According to DFT-PBEsol, orthorhombic Co2Cu4AgMg (Pmm2, #25) has an average DOS within approximately ±0.2 eV of the Fermi level of 0.882 states/eV per atom, an electron spin polarization in an energy window around E_F of -61.76 % and a largest local magnetic moment (spin contribution) of 1.459 Bohr magnetons.
At the DFT (r2SCAN) level, orthorhombic Ta3Re4Si (Pmmm, #47) shows an average DOS within approximately ±0.2 eV of the Fermi level of 0.484 states/eV per atom.
At the DFT (r2SCAN) level, monoclinic Ni3AgSn2Sb (Cm, #8) shows an average DOS within approximately ±0.2 eV of the Fermi level of 0.426 states/eV per atom.
According to DFT (r2SCAN), tetragonal Cd4SnS3Se2 (I4/mmm, #139) (at 1 GPa) has an average DOS within approximately ±0.2 eV of the Fermi level of 0.089 states/eV per atom.